Calculated properties

* Pt/Ir(111) at 300 °C and 10000 Pa: RPBE min. ΔE_ex with the 2nd layer 0.62 eV, activation energy for O + H 0.84 eV, activation energy for OH + H 0.28 eV
* Ag3Pt-coated rhenium (0001) at 90 °C under a strain of +0.8%: VASP (RPBE) min. ΔE_ex with the 2nd layer 0.86 eV, CO adsorption energy E_ads -1.37 eV, M-CO stretch of top-site CO 461 cm^-1, C–O stretch frequency of on-top CO 2031 cm^-1
* Rh/Ru(0001) under +1.5% strain at 170 °C and 100 Pa: VASP (RPBE) min. ΔE_ex with the 2nd layer 0.40 eV, activation energy for O + H 1.26 eV, activation energy for OH + H 0.92 eV, log10 t_clean (t_clean in seconds) 1.63
* Au/Pt(111): RPBE min. ΔE_ex with the 2nd layer 0.32 eV, OH adsorption energy relative to the scaling line 0.06 eV, dissolution potential 1.60 V
* Pt3Ga/Ru(0001) at 170 °C and 10000 Pa: VASP (RPBE) min. ΔE_ex with the 2nd layer 1.05 eV, activation energy for O + H 0.95 eV, activation energy for OH + H 0.74 eV, log10 t_clean (t_clean in seconds) -1.21
* Rh3Sn/Rh(111) under −1% strain at 180 °C and 100 Pa: RPBE min. ΔE_ex with the 2nd layer 1.22 eV, activation energy for O + H 1.17 eV
* Pd(111), 0 °C: RPBE min. ΔE_ex with the 2nd layer 0.00 eV, CO adsorption energy E_ads -1.64 eV
* Pt overlayer on Re/Ru(0001) held at 200 °C: VASP (RPBE) min. ΔE_ex with the 2nd layer 1.10 eV, M-CO stretch of top-site CO 439 cm^-1, C–O stretch frequency of on-top CO 2069 cm^-1, T_des 253 K, θ_CO 0.002 ML
* Cu3Ag/Cu(111) at 400 °C and 10000 Pa: our DFT code (PBE) min. ΔE_ex with the 2nd layer 0.57 eV, activation energy for O + H 1.25 eV, log10 t_clean (t_clean in seconds) -2.22
* Ir(111): our DFT code (PBE) min. ΔE_ex with the 2nd layer 0.00 eV, OH adsorption energy relative to the scaling line 0.05 eV, overpotential for O₂ reduction 1.11 V, dissolution potential 1.16 V
* Ir3Re/Os(0001) under +0.5% strain at 25 °C and 100 Pa: VASP (RPBE) min. ΔE_ex with the 2nd layer -0.39 eV, activation energy for O + H 1.23 eV, activation energy for OH + H 1.08 eV, log10 t_clean (t_clean in seconds) 7.06
* Pt3Re/Os(0001) under −1.5% strain at 25 °C and 10000 Pa: VASP (RPBE) min. ΔE_ex with the 2nd layer -0.21 eV, activation energy for O + H 1.10 eV, activation energy for OH + H 0.99 eV, log10 t_clean (t_clean in seconds) 5.64